Calculated properties

[ωB97M-V//ωB97X-D3(BJ)] HfF3⁺ + NH3 + 2e⁻ channel in electron ionization of gas-phase HfF3(NH3) (remark: not checked against measurements): thermochemical reaction threshold ΔE(0 K) = 8.89 eV
[CCSD(T)//ωB97X-D3(BJ)] loss of Br⁻ from CoCl2Br on gas-phase electron attachment to leave neutral CoCl2 (remark: not checked against measurements; some of this molecule's thresholds have a large triples correction): thermochemical reaction threshold ΔE(0 K) = -1.99 eV
[ωB97M-V//ωB97X-D3(BJ)] gas-phase ion-pair dissociation e⁻ + HfH2 → HfH⁺ + H⁻ + e⁻ (remark: not checked against measurements; spin-contaminated): thermochemical reaction threshold ΔE(0 K) = 8.90 eV
[B2GP-PLYP-D3(BJ)//ωB97X-D3(BJ)] gas-phase dissociative ionization e⁻ + BH2(NMe2) → BH2⁺ + NMe2 + 2 e⁻ (remark: not checked against measurements): thermochemical reaction threshold ΔE(0 K) = 13.81 eV
[CCSD(T)//ωB97X-D3(BJ)] the gas-phase dissociative ionization e⁻ + BMe2(PH3) → BMe(PH3) + CH3⁺ + 2 e⁻ (remark: not checked against measurements; a ground state's spin is unsure): thermochemical reaction threshold ΔE(0 K) = 13.72 eV
[PBE0-D3(BJ)//ωB97X-D3(BJ)] gas-phase dissociative ionization e⁻ + BaMe → Ba⁺ + CH3 + 2 e⁻ (remark: not checked against measurements): thermochemical reaction threshold ΔE(0 K) = 7.05 eV
[PBE0-D3(BJ)//ωB97X-D3(BJ)] formation of the CFBr⁺/CF2⁻ ion pair in electron collisions with free C2F3Br molecules, parent molecule: bromotrifluoroethylene (remark: not checked against measurements): thermochemical reaction threshold ΔE(0 K) = 13.21 eV
[PBE0-D3(BJ)//ωB97X-D3(BJ)] gas-phase reaction e + InHI2 → InHI + I⁺ + 2e (remark: not checked against measurements): thermochemical reaction threshold ΔE(0 K) = 13.15 eV
[r2SCAN-D4//ωB97X-D3(BJ)] gas-phase dissociative electron attachment e⁻ + Sc(OMe)2 → Sc(OMe) + OCH3⁻ (remark: not checked against measurements): thermochemical reaction threshold ΔE(0 K) = 3.24 eV
[r2SCAN-D4//ωB97X-D3(BJ)] the gas-phase dissociative ionization e⁻ + BClBr → BBr + Cl⁺ + 2 e⁻ (remark: not checked against measurements): thermochemical reaction threshold ΔE(0 K) = 17.00 eV
[CCSD(T)//ωB97X-D3(BJ)] gas-phase dissociative ionization e⁻ + NbMe3 → NbMe2 + CH3⁺ + 2 e⁻ (remark: not checked against measurements): thermochemical reaction threshold ΔE(0 K) = 12.61 eV
[PBE0-D3(BJ)//ωB97X-D3(BJ)] gas-phase dissociative ionization e⁻ + Ir(hfac)(cod) → Ir(hfac)⁺ + cod + 2 e⁻, cod: 1,5-cyclooctadiene, hfac: hexafluoroacetylacetonato (remark: not checked against measurements): thermochemical reaction threshold ΔE(0 K) = 13.12 eV
[ωB97M-V//ωB97X-D3(BJ)] gas-phase ion-pair formation e⁻ + norbornadiene → C7H7⁺ (SMILES C1=CC2C=C[C]1C2) + H⁻ + e⁻, parent molecule: bicyclo[2.2.1]hepta-2,5-diene (remark: not checked against measurements): thermochemical reaction threshold ΔE(0 K) = 11.07 eV
[r2SCAN-D4//ωB97X-D3(BJ)] dissociative electron attachment to gas-phase CFCl2I yielding CCl2I⁻ + F (remark: not checked against measurements): thermochemical reaction threshold ΔE(0 K) = 2.16 eV
[B2GP-PLYP-D3(BJ)//ωB97X-D3(BJ)] Ge(NH2)2⁺ + NH2 + 2e⁻ channel in electron ionization of gas-phase Ge(NH2)3 (remark: not checked against measurements): thermochemical reaction threshold ΔE(0 K) = 10.08 eV
[ωB97M-V//ωB97X-D3(BJ)] electron-induced dipolar dissociation of gaseous CrO2H2 into H⁻ and rearranged CrO2H⁺ (remark: not checked against measurements; unsure, as CCSD(T) disagrees; the double hybrid and the other functionals disagree): thermochemical reaction threshold ΔE(0 K) = 8.39 eV
[B2GP-PLYP-D3(BJ)//ωB97X-D3(BJ)] gas-phase dissociative electron attachment e⁻ + InMe2Br → InMe2 + Br⁻ (remark: not checked against measurements): thermochemical reaction threshold ΔE(0 K) = 0.58 eV
[CCSD(T)//ωB97X-D3(BJ)] gas-phase electron-impact dissociative ionization Co(C2H4) + e⁻ → C2H4⁺ + Co + 2e⁻ (remark: not checked against measurements; a ground state's spin is unsure): thermochemical reaction threshold ΔE(0 K) = 11.47 eV
[CCSD(T)//ωB97X-D3(BJ)] the gas-phase dissociative ionization e⁻ + IrF2(OH) → IrF2⁺ + OH + 2 e⁻ (remark: not checked against measurements): thermochemical reaction threshold ΔE(0 K) = 13.13 eV
[PBE0-D3(BJ)//ωB97X-D3(BJ)] gas-phase dissociative ionization e⁻ + GaCpMe → GaMe⁺ + Cp + 2 e⁻ (remark: not checked against measurements): thermochemical reaction threshold ΔE(0 K) = 9.02 eV
[PBE0-D3(BJ)//ωB97X-D3(BJ)] gas-phase dissociative electron attachment e⁻ + GeMe2(CF3) → GeMe2⁻ + CF3 (remark: not checked against measurements): thermochemical reaction threshold ΔE(0 K) = 1.53 eV
[B2GP-PLYP-D3(BJ)//ωB97X-D3(BJ)] gas-phase ion-pair formation e⁻ + HfCp2(NH2)2 → HfCp(NH2)2⁺ + Cp⁻ + e⁻ (remark: not checked against measurements): thermochemical reaction threshold ΔE(0 K) = 7.81 eV
[B2GP-PLYP-D3(BJ)//ωB97X-D3(BJ)] gas-phase dissociative ionization e⁻ + P(OEt) → P + OEt⁺ (rearranged) + 2 e⁻ (remark: not checked against measurements): thermochemical reaction threshold ΔE(0 K) = 9.57 eV
[B2GP-PLYP-D3(BJ)//ωB97X-D3(BJ)] gas-phase ion-pair formation e⁻ + AsH2(NEtMe) → AsH2⁻ + NEtMe⁺ (rearranged) + e⁻ (remark: not checked against measurements): thermochemical reaction threshold ΔE(0 K) = 6.29 eV